First-principles data

harmonic transition-state theory on r²SCAN+rVV10//rev-vdW-DF2 gives the elementary step *Al(CH3)2 + *MoCl5 → *Al(CH3)2Cl + *MoCl4 on the Mo(111) surface (remark: the same calculation in rev-vdW-DF2 missed its lab check on barriers; a lower minimum lies just before the saddle; no saddle was found on the path; further bonds break past the saddle) a log10 of the forward rate constant in s⁻¹ (200 °C, per site at unit coverages) of 13.0, a log10 of the forward rate constant in s⁻¹ (300 °C, per site at unit coverages) of 13.1 and a log10 of the forward rate constant in s⁻¹ (400 °C, per site at unit coverages) of 13.1. harmonic transition-state theory on r²SCAN+rVV10//rev-vdW-DF2 predicts that the reaction COH* → OH* + C* on Ru(0001) (remark: the same calculation in rev-vdW-DF2 missed its lab check on barriers) has a log10 of the forward rate constant in s⁻¹ (200 °C) of 0.6, a log10 of the forward rate constant in s⁻¹ (300 °C) of 2.7, a log10 of the forward rate constant in s⁻¹ (400 °C) of 4.1 and a log10 of the backward rate constant in s⁻¹ (300 °C, per site at unit coverages) of -0.8. harmonic transition-state theory on RPBE//rev-vdW-DF2 predicts that cyclo[CH2CH2CH2CHCH]* → cyclo[CH2CH2CHCHCH]* + H* on Rh(111) has a log10 of the forward rate constant in s⁻¹ (200 °C) of 7.6, a log10 of the forward rate constant in s⁻¹ (300 °C) of 8.5, a log10 of the forward rate constant in s⁻¹ (400 °C) of 9.2, a log10 of the backward rate constant in s⁻¹ (300 °C, per site at unit coverages) of 7.3 and a log10 of the reaction probability per collision from the gas (300 °C) of -7.8. harmonic transition-state theory on optB88-vdW//rev-vdW-DF2 gives SiI2CH3* → CH3* + SiI2* on Si-terminated TaSi2(10-12) (remark: the same calculation in rev-vdW-DF2 missed its lab check on barriers) a log10 of the forward rate constant in s⁻¹ (200 °C) of 1.1, a log10 of the forward rate constant in s⁻¹ (300 °C) of 3.1, a log10 of the forward rate constant in s⁻¹ (400 °C) of 4.5 and a log10 of the backward rate constant in s⁻¹ (300 °C, per site at unit coverages) of 5.2. harmonic transition-state theory on optB88-vdW//rev-vdW-DF2 gives the reaction HCO* → CO* + H* on Ir(211) (remark: the same calculation in rev-vdW-DF2 missed its lab check on barriers; the saddle is mainly another motion than the bond's breaking) a log10 of the forward rate constant in s⁻¹ (200 °C) of 8.8, a log10 of the forward rate constant in s⁻¹ (300 °C) of 9.7, a log10 of the forward rate constant in s⁻¹ (400 °C) of 10.4 and a log10 of the backward rate constant in s⁻¹ (300 °C, per site at unit coverages) of -1.5.